DFT results

compound  symmetry  system  method  remark  result
Ru(10-15) surface reaction Ru(cymene)(chd)* → Ru(cyclo[C(CH(CH2)(CH3))CHCHC(CH3)CHCH])(chd)* + H* in the presence of 5.9 NH per nm²  -  1.69 nm² cell, chd: 1,3-cyclohexadiene, cymene: p-cymene  harmonic transition-state theory on r2SCAN+rVV10//rev-vdW-DF2  the same calculation in rev-vdW-DF2 missed its lab check on clean surfaces' barriers; the layer rearranges into a higher form than its reference, and a lower one may exist; the search may have missed a lower arrangement of the layer; a lower path, on which other bonds change too, may exist; may be too fast, as any rise to the separated fragments isn't counted  decadic logarithm of the reactive sticking coefficient at 300 °C in the absence of blocking by the layer 0.0
α-cristobalite SiO2(101) slab bearing 4.9 single silanols (≡Si-OH) per square nanometer of surface  -  band of the bend of OH bonded to Si (mixed with the motion of the slab's own bonds; the lower in wavenumber of 2 such; one mode per cell) at the reacting site after the step O-HfBr3* + NH3 → O-HfBr2(NH2)* + HBr (earlier: HfBr4 binds at O-H and loses Br as HBr), 1.6 nm² surface cell  PBEsol  not checked against measurements; another conformer than in r2SCAN+rVV10; the product may have lower forms; less sure, as it couples to atoms that were held  infrared band strength per cell for out-of-plane polarisation 87 km/mol
Ni on the Ti site at the (131) twin boundary in C54 TiSi2  -  area per solute 0.73 nm², axis convention a < b < c  RPBE  not checked against measurements  Rice-Wang ΔW_sep per solute, no solute migration to a better surface site after cleavage (< 0 embrittling) -0.36 eV
Sn solutes at the symmetric Σ3 (111)[1-10] tilt boundary in bcc W  -  solute coverage of 1.44 nm⁻²  RPBE  the same calculation in r2SCAN missed its lab check  segregation energy at the most favorable segregation site, referenced to the lowest-energy bulk W site (negative means segregation is favorable) -1.54 eV
hafnon (HfSiO4)  -  germanium dopant on a hafnium site, charge +1, spin 1/2, about C1 symmetry, nucleus: O with 1 Si at 1.68 Å, 1 Ge at 1.93 Å and 1 Hf at 2.37 Å, 2.62 Å from the atom with the most spin  PBEsol on HSE06 geometries  -  ¹⁷O hyperfine coupling (A_xx + A_yy + A_zz)/3 -4.40 MHz; ¹⁷O dipolar hyperfine coupling T (A∥ = a_iso + 2T) -3.56 MHz; atomic spin population (Voronoi partitioning) 0.021 electrons
monoclinic HfO2  P2_1/c  complex formed by a tungsten dopant on a hafnium site and a silicon dopant on a hafnium site, charge +1, C1 symmetry, local vibrational mode: the 2nd highest of 2, mainly a stretch of O-Si  HSE06 at r2SCAN's lattice  its lab check passed, but had no case like this  harmonic frequency ω 878 1/cm
bare Cu(100)  -  surface Cu atom (bonded to 8 Cu, and to C and Co of the adsorbate; level with the adsorbate-free surface's top heavy atom) beside the adsorbed product of the step CoCp(CO)2 → Co(C5H5)(CO)* + CO*, coverage 0.99 per nm²  r2SCAN on r2SCAN+rVV10 geometries  the product may have lower forms  ground-state QTAIM charge of Cu 0.10 e; final-state Bader charge of Cu, including the core-hole charge 0.58 e
MIM capacitor with TiN(001) electrodes, amorphous HfO2 and amorphous SiO2 dielectrics and 1.7 added O per nm²  -  N atom (bonded to 6 Ti at 2.09 to 2.13 Å; 3.5 Å from the defect's centre; 2.1 Å into the electrode from the electrode's outer plane against the amorphous HfO2) at interstitial H (3.2 Å into the electrode from the electrode's outer plane against the amorphous HfO2) in a stack  r2SCAN ΔSCF  atoms' shifts narrowly missed their lab check; one small model of the interface; the stack has a lower, rebuilt form  N 1s XPS peak position in binding energy (E_F = 0, calibrated to one measured peak) 397.23 eV; N 1s core-level shift relative to the mean binding energy inside the defect-free electrode 0.05 eV
hexagonal La2O3  P-3m1  N on O's site next to Zr on La's site, charge 0, at a 4-fold site of O, C3v symmetry  PBEsol at r2SCAN's lattice  -  N–Zr bond length at the defect 1.964 Å
Ti2AlN  P6_3/mmc  palladium dopant on an aluminum site  PBEsol on r2SCAN geometries  not checked against measurements  heat of solution of palladium (references: bulk Pd and bulk Al) -0.02 eV
reaction RhCl3* → RhCl2* + Cl* on Si-terminated MnP-type RhSi(011) (axes b < a < c) precovered with 15.2 H per nm²  -  supercell area of 1.58 nm²  r2SCAN+rVV10//rev-vdW-DF2  the same calculation in rev-vdW-DF2 missed its lab check on clean surfaces' barriers; an adsorbed state may be short-lived; the saddle has no imaginary mode on a rigid slab  intrinsic activation energy of the surface step, from the adsorbed reactant 0.73 eV
amorphous Si46N32C26H28 (SiCN:H, [H] = 21 at.%)  -  reaction Si-C + H2 → Si-H + H-C of one molecule with one Si-C bond, a single typical 1.9 Å bond between the attacked Si (bound to 3 N, 1 C) and the leaving C (bound to 1 H, 3 Si, angles to the bond 87°, 123°, 136°)  r2SCAN+rVV10  the glass is a bond-switching model; this glass's gap and easiest reactions may be those of defects  ZPE correction to the energy of the reactant complex (relative to the isolated molecule and pristine glass) 0.11 eV; zero-point energy correction to the reaction energy (relative to the free gas and the empty glass) 0.31 eV